Calculated properties

HSE06 run on PmTiSbO6 (space group P-31c, #163) (remark: 4f levels left out) finished: computed band gap = 4.8 eV
r²SCAN run on Pt3Au5 (space group Cmmm) finished: stiffness coefficient c44 = 40.6 GPa, stiffness coefficient c55 = 43.8 GPa, stiffness coefficient c66 = 44.2 GPa
r2SCAN+rVV10 run on C12H10N2PtS2 (space group C2/c, #15) finished: average Bader volume of N = 11.1 Å^3, average Bader volume of H = 6.7 Å^3, average Bader volume of Pt = 21.7 Å^3, average Bader volume of C = 10.3 Å^3, average Bader volume of S = 27.8 Å^3
r²SCAN run on TlCu6S4 (space group I4/mmm, #139) finished: ΔH_f = -0.3 eV atom⁻¹
r²SCAN run on Zr2BiAs (space group R3m) finished: ΔH_f = -0.9 eV atom⁻¹
r2SCAN+rVV10 run on RaAsH (space group R3m, #160) finished: nearest-neighbour bond length d(As–H) = 1.54 Å, nearest-neighbour bond length d(Ra–H) = 2.99 Å
r2SCAN+rVV10 run on Na2AgInI6 (space group R3, #146) finished: computed band gap = 2.0 eV
r²SCAN run on MgPd2Zn2 (space group P4/mbm, #127) finished: interband part of Im ε(ω) at a photon energy of 3 eV = 7.8, interband part of Im ε(ω) at a photon energy of 5 eV = 5.4